DFT results

At the r2SCAN level, the (112) surface of AcPt2Ge2 (I4/mmm) shows a work function of 3.85 eV.

At the r2SCAN level, a (111)-oriented orthorhombic CrB surface shows a work function of 5.16 eV. In the lab, CrB (Cmcm) shows a work function of 3 eV (thermionic emission).

At the r2SCAN level, the (012) surface of WCoP (Pnma) (no spin) shows a work function of 4.49 eV.

At the r2SCAN level, a (001)-oriented surface of PrCoGe (praseodymium cobalt germanide) (P4/nmm) shows a work function of 2.12 eV.

At the r2SCAN level, the (11-22) surface of Zr3Nb2Ga4 (P63/mcm) shows a work function of 4.12 eV.

According to PBE, a (112)-oriented surface of Sr-Pt-Cd compound Sr2Pt2Cd (Immm) has a work function of 2.94 eV.

According to r2SCAN+rVV10, a (001)-oriented surface of CsMo2As2 (cesium molybdenum arsenide) (I4/mmm) has a work function of 1.16 eV.

At the r2SCAN level, a (010)-oriented surface of ZrSb (zirconium antimonide) (Cmcm) shows a work function of 4.50 eV.

According to r2SCAN, a (0001)-oriented Ni3Sb2Se2 surface (R-3m) (no spin) has a work function of 5.33 eV.

According to r2SCAN, a (210)-oriented CsCl-type YMg surface has a work function of 3.28 eV.

At the PBE level, a (11-20)-oriented beta-NiS surface (no spin) shows a work function of 5.48 eV.

According to r2SCAN, a (11-20)-oriented surface of PrPt2H2 (praseodymium platinum hydride) (P6/mmm) has a work function of 3.97 eV.

According to PBE, a (001)-oriented surface of BaRuSi (barium ruthenium silicide) (P4/nmm) has a work function of 2.15 eV.

According to r2SCAN+rVV10, a (10-10)-oriented surface of La-Pt-Pb compound LaPtPb (P-62m) has a work function of 2.98 eV.

According to PBE, a (311)-oriented surface of Mg-Pb compound Mg2Pb (Fm-3m) has a work function of 3.97 eV.

At the r2SCAN level, a (111)-oriented surface of Pt-Ga compound Pt3Ga7 (Im-3m) shows a work function of 4.13 eV.

According to PBE, the (010) surface of La2Au (Pnma) has a work function of 2.86 eV.

According to r2SCAN, a (110)-oriented Nb4PtSiSb2 surface (I4/mcm) has a work function of 4.72 eV.

At the r2SCAN level, a (0001)-oriented Nb5B8O2 surface (P-3m1) shows a work function of 6.31 eV.

At the PBE level, a (111)-oriented B2 SmRh surface shows a work function of 3.18 eV.

According to r2SCAN+rVV10, a (001)-oriented surface of HfV2N (hafnium vanadium nitride) (P4/nmm) has a work function of 2.74 eV.

At the PBE level, a (111)-oriented surface of Li-Pt-Ga compound LiPtGa2 (Fm-3m) shows a work function of 3.44 eV.

At the r2SCAN+rVV10 level, a (102)-oriented surface of La2BiO2 (lanthanum bismuth oxide) (I4/mmm) shows a work function of 2.14 eV.

According to r2SCAN+rVV10, a (103)-oriented surface of CsPt2B2 (cesium platinum boride) (I4/mmm) has a work function of 3.37 eV.